Computed values

Compound & System & Functional & Remark & Result \\
\hline
Ir(CO)(ads) → Ir(ads) + CO(ads) on IrSi(011) (Si termination, axis order b < a < c) & - & rev-vdW-DF2 & - & transition-state Ir–C bond length for the bond being broken 2.64 Å; rigid-slab imaginary frequency at the first-order saddle point, given as a positive number 122 1/cm; net QTAIM charge on the adsorbate in the transition state -1.07 e; ZPE correction to E_a,fwd -0.03 eV \\
amorphous InGaZnO4 of low density (5.24 g/cm³) & O atom (neighbours In at 2.05 Å (which has 4 O), In at 2.08 Å (5 O), In at 2.13 Å (6 O)), defect-free, quenched sample 8 & HSE06 ΔSCF on r2SCAN geometries & not checked against measurements; a learned potential made the glass & E_B(O 1s) − ⟨E_B(O 1s, defect-free film)⟩ -0.21 eV \\
reaction 2 Rh(acac)(CO)2(g) + 11 AlH3(N(CH3)3)(g) → Rh2Al9(s) + 2 AlH2(acac)(g) + 11 N(CH3)3(g) + 4 CO(g) + 29/2 H2(g) & acac: acetylacetonate & optB88-vdW//rev-vdW-DF2 & this method missed its lab check, putting depositions too far uphill & electronic reaction energy ΔE_r -3.66 eV; Gibbs reaction energy at 200 °C, all gases at 1 bar each -15.39 eV; Gibbs reaction energy at 300 °C, all gases at 1 bar each -17.64 eV; Gibbs reaction energy at 400 °C, all gases at 1 bar each -19.91 eV \\
the reaction Ti(N(CH3)2)N* → Ti(N(CH3)2)* + N* on N/Ti-terminated TiN(100) & - & rev-vdW-DF2 & this method puts whole depositions too far uphill & reaction energy relative to isolated adsorbed species, without coadsorbate interactions 3.05 eV \\
amorphous Al2O3 with 7.2 OH per nm² & trimethylaluminium adsorbed on a full inhibitor layer of (dimethylamino)trimethylsilane (bound by SiMe3(NMe2) + H* → SiC3H9* + C2H7N; 2.7 per nm²), 1.11 nm² cell, gas at 10 Pa & transition-state theory on ωB97M-V//r2SCAN+rVV10 & not checked against measurements; one patch of a glass that a learned potential made; the slab has a lower form; with estimated vibrations & log10 of the equilibrium fractional coverage by the intact molecule at 250 °C, ignoring reactions -5.5 \\
AlClF(ads) → AlF(ads) + Cl(ads) on Al-terminated RuAl(100) & - & r2SCAN+rVV10//rev-vdW-DF2 & this method puts whole depositions too far uphill & reaction energy relative to isolated adsorbed species, without coadsorbate interactions 0.36 eV \\
amorphous In-Ga-O with In:Ga = 1:5 & O atom (bonded to 3 Ga at 1.84 to 1.96 Å), sample 2, generated by quenching, no defect introduced & r²SCAN & such values missed their lab check; a learned potential made the glass & ¹⁷O quadrupolar coupling constant C_Q 6.14 MHz; EFG asymmetry parameter η 0.52 \\
bare Ru(0001) & reaction SiMe3(NMe2) → C5H14NSi* + H* (by C-H scission; SiMe3(NMe2) = (dimethylamino)trimethylsilane), 1.01 nm² cell & optB88-vdW//r2SCAN+rVV10 & not checked against measurements & reaction energy before product desorption, relative to the separated reactants, with the surface annealed -1.68 eV \\
reaction Zn(iPr-amd)(C2H5)* → Zn(C2H5)* + iPr-amd* on Cu(111) & iPr-amd: N,N'-diisopropylacetamidinate & harmonic transition-state theory on RPBE//rev-vdW-DF2 & the reactant is unbound in this method, so this means little & log10 k_fwd (s⁻¹) at 200 °C 13.0; log10 k_fwd (s⁻¹) at 300 °C 13.1; log10 k_fwd (s⁻¹) at 400 °C 13.1 \\
the reaction NbI5* + H* → NbI4* + HI* on Si-terminated NbSi2(10-12) & - & harmonic transition-state theory on rev-vdW-DF2 & this method missed its lab check on barriers; further bonds break past the saddle & log10 of the forward rate coefficient in s⁻¹ per surface site at 200 °C, for unit coverages of the reactants -1.2; log10 of the forward rate coefficient in s⁻¹ per surface site at 300 °C, for unit coverages of the reactants 1.3; log10 of the forward rate coefficient in s⁻¹ per surface site at 400 °C, for unit coverages of the reactants 3.1 \\
a single Cu adatom on Ir(100) & - & GGA-PBEsol & the same calculation in r2SCAN+rVV10 missed its lab check on barriers & E_a for hopping along the fast-diffusion direction 0.741 eV \\
amorphous In-Ga-Zn oxide (In:Ga:Zn = 3:1:1) & Zn atom (bonded to 4 O; 3.29 Å from the defect) at an O vacancy (charge 0; the missing O was bonded to 1 In and 3 Zn; nearest metals In at 1.2 Å, Zn at 2.0 Å, Zn at 2.4 Å, Zn at 2.8 Å and Zn at 3.3 Å) & LAK on r2SCAN geometries & such values missed their lab check; a learned potential made the glass & ⁶⁷Zn quadrupole coupling C_Q (eQV_zz/h) -18.1 MHz \\